Calculated properties

r²SCAN+rVV10 gives SrSnGe [P-3m1] a shear modulus of elasticity of 29 GPa and a modulus of elasticity of 72 GPa.

DFT-PBEsol gives Re3Si [R-3c] a shear modulus of elasticity of 93 GPa and a modulus of elasticity of 251 GPa.

DFT (r2SCAN) gives ordered LaErMgIn0.5Al0.5 [P4mm] a shear modulus of elasticity of 28 GPa and a modulus of elasticity of 70 GPa.

DFT (r2SCAN) gives CaFe2(CO3)4 [P-1] a shear modulus of elasticity of 37 GPa and a modulus of elasticity of 95 GPa.

DFT (r2SCAN) predicts that MgCoGe [P4/nmm] has a shear modulus of elasticity of 57 GPa and a modulus of elasticity of 141 GPa.

DFT (r2SCAN) predicts that BeCoS2 [R3m] has a shear modulus of elasticity of 47 GPa and a modulus of elasticity of 119 GPa.

DFT (r2SCAN) predicts that NbRh2Pd [R-3m] has a shear modulus of elasticity of 111 GPa and a modulus of elasticity of 291 GPa.

r²SCAN+U predicts that LiMn2FeO4 [I-42m] has a shear modulus of elasticity of 32 GPa and a modulus of elasticity of 87 GPa.

r²SCAN+U predicts that hollandite-type RbCr4O8 has a shear modulus of elasticity of 62 GPa and a modulus of elasticity of 164 GPa.

r²SCAN+U gives CuWO4 [I41/a] a shear modulus of elasticity of 64 GPa and a modulus of elasticity of 169 GPa.

DFT (r2SCAN) gives Mn2Pd3S6 [P-3m1] a shear modulus of elasticity of 25 GPa and a modulus of elasticity of 65 GPa.

DFT (r2SCAN) gives PON [C2] a shear modulus of elasticity of 133 GPa and a modulus of elasticity of 323 GPa.

DFT (r2SCAN) gives CsMgMnBi2 [P42/mmc] a shear modulus of elasticity of 12 GPa and a modulus of elasticity of 29 GPa.

DFT (r2SCAN) gives FeCo2RhPd2 [Amm2] a shear modulus of elasticity of 81 GPa and a modulus of elasticity of 212 GPa.

r²SCAN+rVV10 gives CsCe(BO3)(CO3) [Cc] a shear modulus of elasticity of 27 GPa and a modulus of elasticity of 70 GPa.

r²SCAN+rVV10 gives Li2Y2Ge2Mo9O24 [R3m] a shear modulus of elasticity of 46.6 GPa and a modulus of elasticity of 119 GPa.

DFT (r2SCAN) gives Ti3MoMn6Al2 [P3m1] a shear modulus of elasticity of 83 GPa and a modulus of elasticity of 192 GPa.

DFT-PBEsol gives ZrTi2Co [Cmcm] a shear modulus of elasticity of 39 GPa and a modulus of elasticity of 106 GPa.

DFT (r2SCAN) predicts that BeCN2 [Cmc21] has a shear modulus of elasticity of 100 GPa and a modulus of elasticity of 256 GPa.

r²SCAN+U predicts that delafossite CuAlO2 [R-3m] has a shear modulus of elasticity of 83 GPa and a modulus of elasticity of 217 GPa.

DFT (r2SCAN) gives La3NiAlSe7 [P63] a shear modulus of elasticity of 24 GPa and a modulus of elasticity of 62 GPa.

DFT (r2SCAN) predicts that Ni3IrO6 [R3] has a shear modulus of elasticity of 86 GPa and a modulus of elasticity of 225 GPa.

DFT (r2SCAN) predicts that ordered Sr0.5Ca0.5NiO2 [I4/mmm] has a shear modulus of elasticity of 81.2 GPa and a modulus of elasticity of 200 GPa.

DFT-PBEsol predicts that L10 NiPd [P4/mmm] has a shear modulus of elasticity of 83 GPa and a modulus of elasticity of 219 GPa.